Computed values

## AlCdSbS (#160), Pm replacing Cd, optimal growth conditions for forming the defect
r²SCAN+rVV10 with HSE06 band edges results
formation energy at the VBM for charge state +1: 0.79 eV
formation energy at the VBM for charge state 0: 1.82 eV
formation energy at the VBM for charge state -1: 3.65 eV

## bixbyite yttrium(III) oxide, Zr hopping between interstitial positions, +4 charge state
r2SCAN meta-GGA results
remark: r2SCAN's barrier changed by -0.51 eV from the smaller supercell to the larger, so it may not be converged in the cell's size; In r2SCAN a form with the displaced host atom further from the guest, or the host further rearranged, lies up to 0.5 eV below the lowest compact form
three-dimensional migration energy: 1.77 eV

## cubic caesium potassium antimonide, H interstitial defect, optimal growth conditions for forming the defect
r²SCAN+rVV10 with HSE06 band edges results
remark: further charges may be stable
formation energy with the Fermi level at midgap: 1.37 eV

## InCuGeSe4(001) surface (#82), outermost layer a half-occupied layer of Ge, subsurface 2 Se, from the bulk band edges
HSE06 hybrid DFT results
E_vac − E_CBM: 4.06 eV

## zinc monoxide, defect pair of Ga replacing Zn and In replacing Zn
HSE06 hybrid DFT results
binding energy (Ga_Zn^{•} + In_Zn^{•} -> (Ga_Zn–In_Zn)^{••}, energy cost of separating the pair): -0.49 eV

## Zn4Cu2Sr9O14(20-1) surface (#12), outermost layer a half-occupied layer of Sr, subsurface SrZn, from the bulk band edges
r2SCAN meta-GGA results
E_vac − E_CBM: 0.76 eV

## SrGe2 (Pnma), (101) surface, ending in SrGe2 over Ge
r2SCAN meta-GGA results
outward relaxation of surface Sr atoms relative to the slab center: -0.55 Å
outward relaxation of surface Ge atoms relative to the slab center: 0.09 Å

## Cu2GaAlSe4 (I-42m), (102) surface, ending in Cu2GaAlSe4 over Cu2GaAlSe4
r2SCAN meta-GGA results
surface energy per unit area: 0.44 J m-2

## WTiZnBa3O9(11-20) surface (#186), outermost layer 2 O, subsurface O, from the bulk band edges
HSE06 hybrid DFT results
E_vac − E_CBM: 2.54 eV

## perovskite strontium tin oxide (#62), N replacing O, Wyckoff 8d, x = 0.22, y = 0.54, z = 0.72
r²SCAN with HSE06 band edges results
FWHM at 300 K of the luminescence from hole capture by a centre of charge -1: 0.59 eV

## Ti4N3(110) surface (#65), outermost layer a half-occupied layer of N, subsurface 2 Ti
r2SCAN meta-GGA results
direction-averaged surface stress (tensile positive): 1.3 N/m

## double perovskite MoFeCa2O6(001) surface, outermost layer 2 O, subsurface FeMo, from the bulk band edges
HSE06 hybrid DFT results
E_vac − E_CBM: 3.74 eV

## Mg2NiO3 (C2/m), (131) surface, ending in Mg2NiO3 over Mg2NiO3, from the bulk band edges
r²SCAN+U results
E_vac − E_CBM: 1.02 eV

## Ca2Pt7AlP3 (I-4m2), (101) surface, ending in Pt over P, Pt, Pt, Pt, P, Pt and P and, on the other side, ending in Ca over Pt, Al, Pt, Ca and P
r2SCAN meta-GGA results
average surface energy of the two slab faces: 1.38 J m-2
isotropic part of the mean tensile surface stress: 1.5 N/m

## Cu3PSe4 (Pmn21), (100) surface, ending in half a plane of Cu2Se2 over CuPSe2
r2SCAN meta-GGA results
surface energy per unit area: 0.37 J m-2

## WMoS4 (P-6m2), S on Mo's site
r²SCAN+rVV10 with HSE06 band edges results
remark: further charges may be stable
no-phonon line energy for hole trapping by the defect in charge state -1: 0.74 eV
relaxation energy E_rel (hole capture, initial charge -1): 0.03 eV
vertical emission energy for radiative hole capture by the -1 state: 0.71 eV
FWHM at 300 K of the luminescence from hole capture by a centre of charge -1: 0.09 eV

## CaMn4Si5O15 (P-1), (01-1) surface, ending in half a plane of O over Mn (out of MnO), O (out of MnO), half a plane of O and Si
r²SCAN+U results
outward relaxation of surface O atoms relative to the slab center: 0.01 Å

## barium tungsten oxide-II, K replacing Ba, Wyckoff position 4e at (0.5, 0.56, 0.85)
HSE06 hybrid DFT results
remark: further charges may be stable
transition level (1-/1+) above Ev: 1.15 eV
transition level (1-/1+) below Ec: 3.99 eV

## SnZnCuAgTe4 (#82), Zn-on-Cu antisite
HSE06 hybrid DFT results
donor level (0/1+) above Ev: 0.44 eV
donor level (0/1+) below Ec: 0.00 eV

## hafnon (hafnium(IV) silicate), defect pair of P replacing Si and a H interstitial defect
HSE06 hybrid DFT results
metastable double acceptor level (2-/1-) above Ev: 5.40 eV
metastable double acceptor level (2-/1-) below Ec: 1.84 eV
metastable triple acceptor level (3-/2-) above Ev: 7.20 eV
metastable triple acceptor level (3-/2-) below Ec: 0.04 eV

## gallium mononitride, defect pair of Si replacing Ga and a Ga monovacancy
r2SCAN meta-GGA results
lowest energy found relative to the nearest-neighbour configuration for defects 4.5 Å apart in charge state -2: 0.57 eV

## SnGeTe2 (#160)
r²SCAN+rVV10 results
dNN(Ge–Te): 2.81 Å
dNN(Sn–Te): 2.96 Å

## α-quartz silicon(IV) oxide, Cr hopping between interstitial positions, +2 charge state, unpaired electrons: 4
HSE06 hybrid DFT results
remark: this method missed its lab check
activation energy for migration along [0 0 1]: 0.44 eV

## beta-lithium boronitride, Be replacing B
r²SCAN with HSE06 band edges results
acceptor level (1-/0) above Ev: 1.18 eV
acceptor level (1-/0) below Ec: 3.53 eV